{"formula": "RbBiS2", "sg": "R3m", "xc": "vdW-DF2", "mean atomic volume [Å^3/atom]": 31.3}
{"formula": "In3Ga2P3Bi2", "sg": "No. 160", "case": "on the lattice of In3Ga2P3Sb2", "xc": "r2SCAN meta-GGA", "remark": "without LO-TO splitting", "maximum zone-center phonon frequency (no LO-TO splitting) [cm^-1]": 358}